First-principles data

near-interface C_Si defect in SiO2/4H-SiC(1-100), distance to interface 1 = 0.3 Å, in a-SiO2, nearest neighbors 1 × C, 3 × O / DFT-HSE06 (remark: one site in one model; includes a wider rearrangement of the stack; involves a charge that breaks a bond of the interface's own; this method missed its lab check) / ε(0/-2) − E_VBM, 4H-SiC 2.90 eV / ε(0/-2) relative to the conduction band minimum of 4H-SiC, measured downward 0.23 eV / E(0/-2) − EV, with EV of amorphous SiO2 5.06 eV / conduction band minimum of amorphous SiO2 minus the (0/-2) charge transition level 2.41 eV